Calculated properties

When Cd4Se3S (P-43m, no. 215) is calculated with DFT (LDA), the energy of mixing from CdS and CdSe in the F-43m structure is 3.724 meV/atom.